Simulation summary

We ran PBEsol on Al₂CuCo₃ (space group P3m1, trigonal) (remark: doubtful) and found that its net spin moment is 0.53 Bohr magnetons per atom.
We ran SOGGA on a Cl-on-Te substitution (Cl_Te) (next to 3 Sc) in Sc₂SrTe₄ (space group P2₁/m, monoclinic) (1/16 substitution) and found that its computed gap between the highest occupied and lowest unoccupied levels is 0.000 eV.
We ran SOGGA on Li substituting for Ag in alpha′-Ag3In (space group Pm-3m) (1 in 24) (remark: doubtful) and found that its density of states within about 0.4 eV of the Fermi energy is 0.306 states/eV per atom.
We ran rev-vdW-DF2 on neutral Ta on the Si site (Ta_Si) (next to 1 Nb, 5 Si, 1 Ta and 3 W) in WNbTaSi₆ (space group Fmm2, orthorhombic) (vs. pure elements, 27 atoms/cell) (remark: doubtful: it includes the strain energy of another functional's geometry) and found that its energy of formation is 1.93 eV.
When a Zr-on-Y substitution (Zr_Y) in Rh₄YCaGe₄ (space group P4/mmm, tetragonal) (1/4 substitution) is calculated with PET-OMAD-S (machine-learned potential), the energy of substitution is 1.19 eV.
When a Co-on-Ru substitution (Co_Ru) in Sn₂NiRuTa₂ (space group I4̄2d, tetragonal) (1/4 substitution) is calculated with PBEsol (remark: doubtful: it relaxed to a cell whose proportions differ from the given one's by over 8%), the energy of substitution is 0.10 eV.
We ran PBEsol on a neutral Ca-on-Ba antisite in Ba2CaRuO6 (space group I4/m) (30-atom cell) (remark: not the ground state; doubtful) and found that its spin polarisation in the vicinity of the Fermi level is 63.02 % and its total magnetic moment per cell is 5.902 Bohr magnetons.
As measured, NbSi2 (P6222) has a work function of 4.2 eV. We ran r2SCAN+rVV10 on the (0001) surface plane of C40 niobium disilicide (space group P6₂22, hexagonal) (11.0 Å thin film) and found that its work function Φ is 4.13 eV.
We ran HSE06 on the (100) surface of RaI4 (space group P-1) (11.6 Å film) and found that its EA is 3.82 eV.
When a Ge-on-N substitution (Ge_N) in Ga₄NAs₂Sb (space group I4̄2m, tetragonal) (1/4 substitution) is calculated with PBEsol, the energy of substitution is 1.15 eV.
When a P-on-Cu substitution (P_Cu) in delafossite copper(I) aluminate (space group R3̄m, rhombohedral) (1/13 substitution) is calculated with sX-LDA, the computed gap between the highest occupied and lowest unoccupied levels is 1.610 eV, the total magnetic moment per cell is 2 Bohr magnetons and the largest single-site spin moment (m_max) is 0.566 Bohr magnetons.
We ran HSE06+BSE on AlGa3S4F4 (space group P3m1) and found that its n_BSE(589 nm) is 2.156.
When the (112̄0) surface plane of HfNbCSn (space group P3̄m1, trigonal) (6.5 Å thin film) is calculated with r2SCAN+SOC, the density of states within about 0.2 eV of the Fermi energy is 0.609 states/eV per atom.
When the (010) surface plane of Zn₂Ba₃P₄ (space group C2/m, monoclinic) (6.5 Å thin film) is calculated with HSE06 (remark: doubtful: the cells may differ in a second way, such as a distortion that only some of them made, so their differences needn't come from the stated change), the IP is 2.88 eV.
We ran PBEsol on an In-on-Si substitution (In_Si) (site 4 of 5) in SnSi₉ (space group Cm, monoclinic) (1/45 substitution) (remark: doubtful) and found that its energy of substitution is 0.92 eV.
We ran r2SCAN on a neutral Pd vacancy (V_Pd) in PdRb₂F₃Br (space group Amm2, orthorhombic) (vs. pure elements, 28 atoms/cell) and found that its energy of formation is 3.19 eV.
When a neutral Ti interstitial in Ti2Se3 (space group P21/m) (30-atom cell, Se-rich) is calculated with HSE06 (remark: doubtful: it includes the strain energy of another functional's geometry), the energy of formation is 2.93 eV.
When Pb substituting for Ga in Mg2RhGa (space group P63/mmc) (1 in 8) is calculated with r2SCAN+SOC, the density of states within about 0.4 eV of the Fermi energy is 0.501 states/eV per atom.
We ran HSEsol on Sn₃GeSe₄ (space group Pm, monoclinic) and found that its computed largest eigenvalue gap in the neighborhood of the Fermi level is 0.910 eV and its computed gap between the highest occupied and lowest unoccupied levels is 0.910 eV.
We ran r2SCAN+SOC on NbTiHf₂Si₈ (space group Pm, monoclinic) and found that its density of states within about 0.4 eV of the Fermi energy is 0.337 states/eV per atom.
When the (110) surface plane of AgPd₂Hf (space group P4/mmm, tetragonal) (9.6 Å thin film) is calculated with HSE06, the computed energy gap is 0.00 eV.
When Al₂Ni (space group C2/m, monoclinic) is calculated with r2SCAN, the density of states within about 0.2 eV of the Fermi energy is 0.375 states/eV per atom.
When a neutral Ba vacancy in BaCaMg (space group I4mm) (27-atom cell, from the pure elements) is calculated with r2SCAN+rVV10 (remark: doubtful: it includes the strain energy of another functional's geometry), the energy of formation is 1.53 eV.
We ran MS-PBEl on Sn₂Mg₆O (space group P3̄m1, trigonal) and found that its density of states within about 0.4 eV of the Fermi energy is 0.260 states/eV per atom.